Calculations on the reaction O-H* + Ru(tmm)(CO)3 → O-Ru(CO)3(tmm·H)* (Ru(tmm)(CO)3 = tricarbonyl(trimethylenemethane)ruthenium) at a full inhibitor layer of (dimethylamino)trimethylsilane (bound by SiMe3(NMe2) + H* → SiC3H9* + C2H7N; 2.8 per nm²) on Cu native-oxide surrogate, Cu2O(100) with 5.6 bridging OH per square nanometer (1.43 nm² cell, gas at 10 Pa) with transition-state theory on optB88-vdW//r²SCAN+rVV10 (remark: not checked against measurements; from a constrained structure, not a true saddle; with estimated vibrations) yield a Arrhenius activation energy of the reaction from the adsorbed state (250 °C) of 3.92 eV, a log10 of the rate constant of the reaction from the adsorbed state in s⁻¹ (250 °C) of -24.9 and a log10 of the reaction probability per collision (250 °C) of -39.2. With transition-state theory on r²SCAN+rVV10, we obtain for the reaction Mo(cht)(CO)3 → Mo(cht)(CO)2* + CO* (Mo(cht)(CO)3 = tricarbonyl(cycloheptatriene)molybdenum) at a full inhibitor layer of trimethoxy(propyl)silane (bound by Si(nPr)(OMe)3 → SiC5H13O2* + CH2O* + ½ H2; 2.0 per nm²) on bare W(110) (1.48 nm² cell, gas at 10 Pa) (remark: not checked against measurements; from a constrained structure, not a true saddle; the inhibitors move aside, over an unknown barrier; with estimated vibrations) a Arrhenius activation energy of the reaction from the adsorbed state (250 °C) of 0.89 eV, a log10 of the prefactor of the reaction from the adsorbed state in s⁻¹ (250 °C) of 9.7, a log10 of the rate constant of the reaction from the adsorbed state in s⁻¹ (250 °C) of 1.1, a log10 of the reverse rate constant in s⁻¹ (250 °C) of 1.1 and a log10 of the forward rate per site in s⁻¹, ignoring the reverse reaction (250 °C) of -5.3.